α-cristobalite SiO2(101) with 4.9 single silanols per nm², reaction O-WCl4* + ZnEt2 → O-WEtCl3* + ZnEtCl (ligand swap with a co-reactant; following O-H* + WCl5 → O-WCl4* + HCl; the grafted W is bonded to one O and one OH of the surface), 1.63 nm² cell by transition-state theory on HSE06-D3(BJ)//r2SCAN+rVV10 with a ωB97M-V cluster correction (remark: not checked against measurements) -> log10 of the rate coefficient in s⁻¹ for crossing the barrier out of the adsorbed state at 100 °C 9.4, log10 of the rate coefficient in s⁻¹ for crossing the barrier out of the adsorbed state at 200 °C 10.2, log10 of the rate coefficient in s⁻¹ for crossing the barrier out of the adsorbed state at 300 °C 10.7, log10 of the rate coefficient in s⁻¹ for crossing the barrier out of the adsorbed state at 400 °C 11.1